Within r²SCAN, Zr2TaPd in P4/mmm, no. 123 is found to have a field gradient Vzz (Zr) of 1.01 ×10²¹ V/m², a field gradient's asymmetry (Zr) of 0.00, a quadrupole coupling size (Zr) of 4.28 MHz, a highest NQR line (Zr) of 1.28 MHz, a field gradient Vzz (Ta) of 29.4 ×10²¹ V/m² and a field gradient's asymmetry (Ta) of 0.00.
SrMg8Ga4 in I4/mmm was studied in r²SCAN, where its field gradient Vzz (Sr) equals -2.21 ×10²¹ V/m², its field gradient's asymmetry (Sr) equals 0.00, its quadrupole coupling size (Sr) equals 16.3 MHz, its highest NQR line (Sr) equals 2.72 MHz, its field gradient Vzz (Ga) equals 3.76 ×10²¹ V/m² and its field gradient's asymmetry (Ga) equals 0.56.